MoRu2Ni (P4/mmm) | GGA-PBEsol | electronic DOS in a window of about ±0.2 eV centered on the Fermi energy: 0.697 states/eV per atom | Fermi-surface average of v_F: 4.446 10⁵ m/s
Rh₄NiCu₅ (P3m1, No. 156), (0001) biaxial strain, ε = +1% | HSE | electronic DOS in a window of about ±0.2 eV centered on the Fermi energy: 0.414 states/eV per atom | spin polarization near the Fermi level: -10.09 % | largest local spin magnetic moment μ_spin: 1.200 Bohr magnetons
Ta₂Si (ditantalum silicide) (I4/mcm, No. 140), +1.6% axial strain in the [100] direction | r²SCAN | electronic DOS in a window of about ±0.2 eV centered on the Fermi energy: 0.497 states/eV per atom | strain energy E_s: 3.149 meV/atom | uniaxial normal stress (compression negative): 3.998 GPa
Ti₃MoSi₄ (Pm, No. 6) | OFR2 | electronic DOS in a window of about ±0.2 eV centered on the Fermi energy: 0.579 states/eV per atom
bcc elemental tantalum, sheared by +1.12% between the [001] and [110] axes | r2SCAN+rVV10 | electronic DOS in a window of about ±0.2 eV centered on the Fermi energy: 1.275 states/eV per atom | Fermi-surface average of v_F: 6.146 10⁵ m/s | strain energy E_s: 0.512 meV/atom | shear component of the stress tensor: 0.805 GPa
Nb3PbC (Cmcm) | TASK | electronic DOS in a window of about ±0.2 eV centered on the Fermi energy: 0.514 states/eV per atom
Sr₂Au₆Pb (Fm3̄m, No. 225) | HSE | electronic DOS in a window of about ±0.2 eV centered on the Fermi energy: 0.317 states/eV per atom
Dy₃Ag₃Si₂Ge (P6̄2m, No. 189) | PBEsol+U | electronic DOS in a window of about ±0.2 eV centered on the Fermi energy: 0.161 states/eV per atom | spin polarization near the Fermi level: -0.25 % | largest local spin magnetic moment μ_spin: 4.980 Bohr magnetons
HfCoNiSi₃ (R3m, No. 160), (0001) biaxial strain, ε = +1.5% | DFT-LDA | electronic DOS in a window of about ±0.2 eV centered on the Fermi energy: 0.376 states/eV per atom
TiIr₄Ge₃ (I4/mmm, No. 139) | BEEF-vdW | electronic DOS in a window of about ±0.2 eV centered on the Fermi energy: 0.887 states/eV per atom
Mo₃CAs (Cmcm, No. 63), (001) biaxial strain, ε = +1% | DFT-LDA | electronic DOS in a window of about ±0.2 eV centered on the Fermi energy: 0.767 states/eV per atom
Mg₂ScIn₃ (Cmmm, No. 65), constrained to the Mg₂YIn₃ lattice | r²SCAN | electronic DOS in a window of about ±0.2 eV centered on the Fermi energy: 0.450 states/eV per atom
LaGe (lanthanum monogermanide) (F4̄3m, No. 216) | BEEF-vdW | electronic DOS in a window of about ±0.2 eV centered on the Fermi energy: 1.332 states/eV per atom
Hf₂Pt₃Ru₃ (Pmmm, No. 47) | GGA-PBEsol | electronic DOS in a window of about ±0.2 eV centered on the Fermi energy: 0.907 states/eV per atom
Sb₂Ga₂Se₃Te₃ (P2/m, No. 10), sheared by +1.8% between the [010] and [100] axes | HSE06+D3(BJ) | electronic DOS in a window of about ±0.2 eV centered on the Fermi energy: 0.286 states/eV per atom
Ni₄ZnGaN₂ (P6̄m2, No. 187) | GGA-PBEsol | electronic DOS in a window of about ±0.2 eV centered on the Fermi energy: 0.758 states/eV per atom
Au₅Cu₃ (I4mm, No. 107) | AM05 | electronic DOS in a window of about ±0.2 eV centered on the Fermi energy: 0.264 states/eV per atom
MoRh8 (I4/mmm), -1% biaxial strain in the (001) plane | GGA-PBEsol | electronic DOS in a window of about ±0.2 eV centered on the Fermi energy: 0.998 states/eV per atom | strain energy E_s: 4.398 meV/atom | mean in-plane stress σ_∥ (positive = tensile): -4.883 GPa
HfPdCuIn (F-43m) | GGA-PBEsol | electronic DOS in a window of about ±0.2 eV centered on the Fermi energy: 0.382 states/eV per atom | Fermi-surface average of v_F: 5.119 10⁵ m/s | G_VRH: 43.27 GPa | Hill-averaged Young's modulus: 118.5 GPa | C11: 174.2 GPa | C12: 140.7 GPa
V₂Mo₃ (R3̄m, No. 166) | DFT-LDA | electronic DOS in a window of about ±0.2 eV centered on the Fermi energy: 0.603 states/eV per atom
HfAgGe₂ (P4/nmm, No. 129) | HSE03 | electronic DOS in a window of about ±0.2 eV centered on the Fermi energy: 0.388 states/eV per atom
B2 ruthenium monoaluminide (Pm3̄m, No. 221) | MS2 | electronic DOS in a window of about ±0.2 eV centered on the Fermi energy: 0.784 states/eV per atom | Fermi-surface average of v_F: 5.586 10⁵ m/s
Lu4FeZn3 (P4/mmm) | DFT-LDA | electronic DOS in a window of about ±0.2 eV centered on the Fermi energy: 0.778 states/eV per atom
Sc₃VRu₄ (R3̄m, No. 166) | TM | electronic DOS in a window of about ±0.2 eV centered on the Fermi energy: 0.576 states/eV per atom